## AgAu3Sn in C2/c, No. 15, neutral gold antisite on the tin site, 30-atom supercell, referenced to the pure elements
hybrid DFT (HSE06) results
remark: doubtful: it includes the strain energy of another functional's geometry
formation energy E_f: 0.0 eV

## Hg4SSeTe2 in I-42m, neutral Te vacancy, 32-atom cell, from the pure elements
PET-OMAD-S (machine-learned potential) results
formation energy E_f: 2.2 eV

## N4Ta3V in P-6m2, No. 187, neutral vacancy on the vanadium sublattice, 32-atom supercell, referenced to the pure elements
DFT-PBEsol results
formation energy E_f: 4.3 eV

## ordered In0.25Ga0.75P0.5As0.5 in Pmm2, No. 25, neutral interstitial hydrogen, 32-atom supercell, referenced to the pure elements
DFT (r2SCAN) results
formation energy E_f: 1.9 eV

## NbW3S6Se2 in Imm2, neutral W vacancy (next to 3 S and 3 Se), 24-atom cell, from the pure elements
rev-vdW-DF2 results
remark: doubtful: it includes the strain energy of another functional's geometry
formation energy E_f: 4.9 eV

## FeHf4Pt in P4/mcc, No. 124, neutral vacancy on the platinum sublattice, 24-atom supercell, referenced to the pure elements
r2SCAN+rVV10 results
formation energy E_f: 3.7 eV

## ordered Mg0.5Cd0.25Zn0.25Te in R3m, No. 160, neutral magnesium antisite on the cadmium site, 32-atom supercell, referenced to the pure elements
MACE-MPA-0 (machine-learned potential) results
formation energy E_f: -0.8 eV

## ordered W0.125Mo0.875 in P4/mmm, No. 123, neutral molybdenum antisite on the tungsten site, supercell size: 32 atoms, chemical potential limit: W-rich
MACE-MPA-0 (machine-learned potential) results
formation energy E_f: 0.0 eV